Calculated properties

orthorhombic ordered NiGe0.5Si0.5 (Pmc21) was studied in PET-OMat-S (machine-learned potential), where its K0 equals 148 GPa.
Within GGA-PBE, the (0 1 0) face of M'-lutetium orthotantalate (slab thickness = 10.8 Å) (remark: doubtful: it includes the strain energy of another functional's geometry) is found to have a surface energy γ of 0.62 J m⁻².
Within GGA-PBEsol, C-site P (next to 6 Hf) in rhombohedral Hf2Ti2C3N (R-3m) (x_P = 16.7%) is found to have a cell parameter a of 3.171 Å, a lattice parameter c of 31.70 Å, a ⟨d⟩ from the doped site to its 6 NNs of 2.594 Å and a volume change per atom of 5.277 %.
Within HSE06@PBE, a sheet of rhombohedral ordered GaTe0.5Se0.5 (R3m) (1L) (remark: doubtful) is found to have an E_vac − E_VBM of 5.80 eV.
Within revPBE+D3, a sheet of Sb2Te3 (R-3m) (1 layer) is found to have an effective mass of electrons of 0.10 m_0.
A sheet of ordered ZrSe1.5S0.5 was studied in GGA-PBE, where its average nearest-neighbor distance equals 2.650 Å, its geometric thickness (center to center of the outermost atoms) equals 3.209 Å, its cell parameter a equals 7.539 Å, its average nearest-neighbor distance around S (CN = 3) equals 2.579 Å and its average nearest-neighbor distance around Se (CN = 3) equals 2.704 Å.
Within EAM (force field), cubic intermetallic Ti4Fe3Co (Im-3m) is found to have a K0 of 139 GPa.
Within LDA, hexagonal MoVSe4 (molybdenum vanadium selenide) (P-6m2) is found to have a mean density of states in a window of roughly ±0.4 eV centred on EF of 0.335 states/eV per atom, a spin polarisation in the vicinity of the Fermi level of -15.31 % and a maximum local spin moment of 0.919 μB.
tetragonal ordered ZrGe0.5Si0.5O4 (I-4) was studied in GGA-PBEsol, where its atomic volume equals 10.1 A^3/atom.
orthorhombic TaWO4 (tantalum tungsten oxide) (Pmmm) was studied in rSCAN (remark: doubtful: it includes the strain energy of another functional's geometry), where its ΔHf equals -2.42 eV per atom.
Within GGA-PBEsol, SnPbSi3Ge5 (P1) (remark: doubtful: the gap is so narrow that the bands may be inverted) is found to have an effective mass of electrons of 0.11 m_0.
Se substituting for Br in K2PdBr4 (P4/mmm) (1 in 16) was studied in GGA-PBE, where its cell parameter a equals 7.581 Å, its lattice parameter c equals 4.390 Å, its average distance from the impurity site to its closest neighbour equals 2.366 Å and its volume change per atom equals 0.143 %.
The (1 1 0) face of chalcopyrite CuTlSe2 (slab thickness = 8.3 Å) was studied in HSEsol, where its calculated Eg equals 0.74 eV.
Within vdW-DF-cx, the (1 0 0) face of monoclinic ordered In2S2.5Se0.5 (C2) (slab thickness = 9.7 Å) is found to have an electron affinity (EA) of 5.12 eV.
orthorhombic intermetallic TiNbCoRu (Imma) was studied in r²SCAN, where its mean density of states in a window of roughly ±0.4 eV centred on EF equals 0.490 states/eV per atom, its spin polarisation in the vicinity of the Fermi level equals 42.63 % and its maximum local spin moment equals 1.693 μB.
The (11-20) face of rhombohedral TiTa2NbC4 (titanium tantalum niobium carbide) (R3m) (slab thickness = 7.9 Å) was studied in PET-OMAD-S (machine-learned potential), where its surface energy γ equals 3.59 J m⁻².
TaMoTe4 (P-6m2) was studied in r²SCAN, where its mean density of states in a window of roughly ±0.4 eV centred on EF equals 0.405 states/eV per atom.
Tb-site Y in cubic intermetallic TbLaCo4 (F-43m) (1/4 substitution) was studied in GGA-PBEsol, where its substitution energy E_sub equals 0.24 eV.
Zr-site Pb in rhombohedral ordered Hf1.5Zr0.5MoN3 (R3) (1/4 substitution) was studied in GGA-PBEsol, where its mean density of states in a window of roughly ±0.4 eV centred on EF equals 0.383 states/eV per atom.
Within AM05, the (001) surface of B20 NiSi (P213) (11.3 Å film) is found to have a mean density of states in a window of roughly ±0.2 eV centred on EF of 0.359 states/eV per atom.
Ga substituting for Si (site 1 of 2) in ScSi2NbO8 (I-4m2) (1 in 6) was studied in r²SCAN, where its cell parameter a equals 6.501 Å, its lattice parameter c equals 6.039 Å, its ⟨d⟩ from the doped site to its 4 NNs equals 1.797 Å and its volume change per atom equals 2.176 %.
The (0001) face of trigonal intermetallic Cu2Al3 (P-3m1) (slab thickness = 20.0 Å) was studied in GGA-PBEsol, where its workfunction equals 4.31 eV.
Within GGA-PBE, tetragonal SiC3 (P-4m2) is found to have a crystal density of 3.293 g/cc, an average nearest-neighbor distance of 1.696 Å, an average nearest-neighbor distance around C (CN = 4) of 1.712 Å and an average nearest-neighbor distance around Si (CN = 4) of 1.837 Å.
Within PET-MAD-S 1.6 (machine-learned potential), trigonal ordered Mg0.5Zn0.5O (P3m1) is found to have an atomic volume of 11.8 A^3/atom.